Simulation summary

compound  space group  functional  result
SrPd4In2Ga  R-3m  DFT (r2SCAN)  unscreened plasma energy of free electrons 5.80 eV; least unscreened plasma energy over polarisations 4.17 eV; lowest plasmon 10.84 eV; plasmonic quality −ε1/ε2 at 633 nm 0.71; sunlight absorbed by an opaque piece 32 %; daylight through a 10 nm film 44 %
Co2SnGe  P21/c  DFT (r2SCAN)  unscreened plasma energy of free electrons 3.07 eV; least unscreened plasma energy over polarisations 2.15 eV; lowest plasmon 17.89 eV; sunlight absorbed by an opaque piece 49 %; daylight through a 10 nm film 31 %; width of hyperbolic range 0.00 eV